Calculated properties

Calculations on Ag1 Cl8 Cs1 V2 in P-3 with r2SCAN+U+rVV10 shifted to the HSE06 gap yield a refractive index for 589 nm light polarised normal to the c axis of 1.89 and an index of refraction along c at a wavelength of 589 nm of 1.85.

With r2SCAN, we obtain for Ga1 In6 Mg2 in C2/m a second-order elastic constant C44 of 10.7 GPa, a second-order elastic constant C55 of 9.4 GPa, a second-order elastic constant C66 of 9.6 GPa, a second-order elastic constant C15 of -1.2 GPa, a second-order elastic constant C25 of 0.2 GPa and a second-order elastic constant C35 of 0.4 GPa.